{"compound": "O interstitial in a metal–insulator–metal stack of amorphous Al2O3 with Ru(0001) electrodes", "system": "3.6 Å from the outermost electrode plane at interface 1, in a-Al2O3, 10.5×10¹³ cm⁻²", "method": "HSE06", "remark": "one site in one model; the defect moves or rebonds away from this site; includes a wider rearrangement of the stack; run without spin; only its sign was checked against measurements", "shift of the electron barrier (positive if the effective work function rises) [eV]": -0.11}
{"compound": "Cl-for-O substitution in the TiN(001)/a-HfO2/TiN(001) stack", "system": "site coordinated to 2 Hf and 1 Ti, 2.4 Å from the electrode's surface plane at interface 1, 8.6×10¹³ cm⁻²", "method": "r2SCAN", "remark": "one site in one model; includes a wider rearrangement of the stack; only its sign was checked against measurements", "shift of the electron barrier (positive if the effective work function rises) [eV]": -0.10}